When La2Ga3 [Cmce] is calculated with DFT-r2SCAN, the volume is 24.5 Å³ per atom.

When In3 Pa1 Se6 Sr2 [C2/m, no. 12] is calculated with r²SCAN+rVV10, the electron effective mass is 27.00 electron masses.

When ordered Rb0.5Na0.5CoCl3 [C2/c, no. 15] is calculated with r²SCAN+U+rVV10, the energy above hull is 76 meV/atom and the density is 2.92 g/cm³.

When Pu1 S4 Sc1 Tl2 [P2/m, no. 10] is calculated with r²SCAN+rVV10, the field gradient Vzz (Sc) is 0.85 ×10²¹ V/m², the field gradient's asymmetry (Sc) is 0.64, the quadrupole coupling size (Sc) is 4.53 MHz and the highest NQR line (Sc) is 0.928 MHz.

We ran DFT-r2SCAN on Ca1 Mg1 Se2 [P4/mmm, no. 123] and found that its elastic constant (C11) is 109 GPa, its elastic constant (C12) is 37.1 GPa, its elastic constant (C13) is 26.6 GPa, its elastic constant (C33) is 119 GPa, its elastic constant (C44) is 34.4 GPa and its elastic constant (C66) is 47.0 GPa.

We ran r²SCAN+rVV10 on BiGa2AlSe6 [C2/c] and found that its mean Bader basin volume (Bi) is 25.7 Å³, its mean Bader basin volume (Ga) is 14.5 Å³, its mean Bader basin volume (Al) is 6.6 Å³ and its mean Bader basin volume (Se) is 36.9 Å³.

We ran DFT-r2SCAN on Al12 Mg16 Zn1 [I-43m, no. 217] and found that its mean Bader basin volume (Mg) is 8.3 Å³, its mean Bader basin volume (Zn) is 20.4 Å³ and its mean Bader basin volume (Al) is 34.7 Å³.

We ran DFT-r2SCAN on Cu1 P2 Pt1 Sr2 [P-6m2, no. 187] and found that its elastic constant (C11) is 173 GPa, its elastic constant (C12) is 76.4 GPa, its elastic constant (C13) is 37.8 GPa, its elastic constant (C33) is 119 GPa and its elastic constant (C44) is 38.7 GPa.

We ran r²SCAN+rVV10 on Br1 H1 I1 Tm1 [R3m, no. 160] and found that its electron density of states mass is 3.8 m_e, its effective density of conduction states at 300 K is 1.9e+20 per cm³, its distance to the next conduction band is 0.51 eV, its hole mass is 0.99 m_e, its hole density of states mass is 2.2 m_e and its effective density of valence states at 300 K is 8.3e+19 per cm³.

We ran DFT-HSE06 on Ce1 P8 Sr4 Th3 [R-3m, no. 166] and found that its calculated band gap with spin-orbit coupling is 0.89 eV.

We ran DFT-r2SCAN on ScCd2Sn [P4/mmm] and found that its calculated band gap is 0.00 eV.

We ran r²SCAN+rVV10 on Ag2 Ba1 Te2 [P-1, no. 2] and found that its elastic constant (C44) is 15.0 GPa, its elastic constant (C55) is 26.3 GPa, its elastic constant (C66) is 9.6 GPa, its elastic constant (C14) is -2.0 GPa, its elastic constant (C15) is 6.7 GPa and its elastic constant (C16) is 3.9 GPa.

We ran r²SCAN+rVV10 on C1 Fe1 La2 [Immm, no. 71] and found that its volume is 25.4 Å³ per atom.

When Cu1 Pa1 S5 Sn2 [Cmc2_1, no. 36] is calculated with r²SCAN+rVV10, the band centre from the valence band top (filled shells, Sn 5s) is -5.74 eV, the electrons per atom (filled shells, Sn 5p) is 1.6, the electrons per atom (filled shells, S 3p) is 4.5 and the band centre from the valence band top (filled shells, S 3p) is -3.39 eV.

We ran r²SCAN+rVV10 on Ca11 In1 Sb9 [Iba2, no. 45] and found that its nearest neighbours (Sb–Sb) is 2.85 Å, its nearest neighbours (In–Sb) is 2.89 Å and its nearest neighbours (Ca–Sb) is 3.04 Å.

When Au1 Cr4 V5 [P4/mmm, no. 123] is calculated with DFT-r2SCAN, the log moment slope with log volume is 3.60 and the hydrostatic bulk modulus is 135 GPa.

We ran r²SCAN+U on Bi1 Co1 O6 Ru1 [P312, no. 149] and found that its states at the Fermi level is 0.22 per eV per atom.

We ran r²SCAN+U on CePu2O4 [Fd-3m] and found that its interband ε2 (0.5 eV) is 17, its interband ε2 (0.75 eV) is 13, its interband ε2 (1 eV) is 6.5, its interband ε2 (1.25 eV) is 3.0, its interband ε2 (1.5 eV) is 2.5 and its interband ε2 (2 eV) is 3.9.

When Ba3BPS7 [Pnma] is calculated with r²SCAN+rVV10, the electron density of states mass is 1.6 m_e, the effective density of conduction states at 300 K is 4.9e+19 per cm³, the distance to the next conduction band is 0.00 eV, the hole mass is 1.3 m_e, the hole density of states mass is 3.4 m_e and the effective density of valence states at 300 K is 1.5e+20 per cm³.

We ran DFT-r2SCAN on TlBeCrS3 [Cmcm] and found that its volume is 19.7 Å³ per atom.

When Pd1 Sc2 Si3 [Cm, no. 8] is calculated with DFT-r2SCAN, the nearest neighbours (Pd–Si) is 2.40 Å, the nearest neighbours (Si–Si) is 2.46 Å and the nearest neighbours (Sc–Si) is 2.81 Å.

When Au11 Ca1 Cu1 [C2/m, no. 12] is calculated with DFT-r2SCAN, the interband ε2 (0.5 eV) is 93, the interband ε2 (0.75 eV) is 53, the interband ε2 (1 eV) is 37, the interband ε2 (1.25 eV) is 26, the interband ε2 (1.5 eV) is 17 and the interband ε2 (2 eV) is 8.9.

When Am1 F1 I1 [P4/nmm, no. 129] is calculated with r²SCAN+rVV10, the distance to the next valence band of its spin is 0.00 eV.

We ran DFT-r2SCAN on Pd8Al17Si4 [I41/a] and found that its shear modulus is 44.5 GPa, its Young's modulus is 119 GPa, its Poisson ratio is 0.34, its density is 5.32 g/cm³, its hydrostatic bulk modulus is 122 GPa and its universal anisotropy index is 0.26.

We ran DFT-r2SCAN on SrIn2Ga2 [I4/mmm] and found that its states at the Fermi level per eV per atom of its element (Sr 4d) is 0.19, its states at the Fermi level per eV per atom of its element (In 5s) is 0.014, its states at the Fermi level per eV per atom of its element (In 5p) is 0.24, its states at the Fermi level per eV per atom of its element (Ga 4s) is 0.068 and its states at the Fermi level per eV per atom of its element (Ga 4p) is 0.23.

When Mg14CoAlO16 [P4/mmm] is calculated with r²SCAN+U, the magnetic moment is 0.00 μB per atom.

When Au1 Tl2 [I4/mcm, no. 140] is calculated with DFT-r2SCAN, the width of hyperbolic range is 0.00 eV and the mean interband ε2 from 800 to 2500 nm is 54.

We ran DFT-HSE06 on RaGd2F8 [C2/m] and found that its calculated band gap is 9.01 eV.

We ran DFT-r2SCAN on La1 Li2 Np1 O2 Se2 [P4mm, no. 99] and found that its hole mass (in the ab plane) is 25 m_e and its hole mass (along c) is 19 m_e.

We ran DFT-r2SCAN on Al4 Ni1 Pd3 [P4/mmm, no. 123] and found that its unscreened plasma energy of free electrons is 7.49 eV, its least unscreened plasma energy over polarisations is 7.03 eV, its lowest plasmon is 18.24 eV, its plasmonic quality −ε1/ε2 at 633 nm is 1.2, its sunlight absorbed by an opaque piece is 30 % and its daylight through a 10 nm film is 61 %.

When ScNb2C2 [C2/c] is calculated with DFT-r2SCAN, the elastic constant (C46) is 30.9 GPa.

When Pd4 Sb4 Ti3 [I-42m, no. 121] is calculated with DFT-r2SCAN, the nearest neighbours (Ti–Pd) is 2.59 Å and the nearest neighbours (Pd–Sb) is 2.63 Å.